Calculations on orthorhombic SrAg2Te2 (Pnma) with r²SCAN+rVV10 yield an effective mass of electrons of 0.34 m₀.

Calculations on orthorhombic Sr2BeUS5 (Cmc21) with DFT (r2SCAN) yield an effective mass of electrons of 12.00 m₀.

Calculations on Sr3CaO4 (Cmmm) with DFT (r2SCAN) yield an effective mass of electrons of 0.57 m₀.

With r²SCAN+rVV10, we obtain for orthorhombic RhF6 an effective mass of electrons of 40.00 m₀.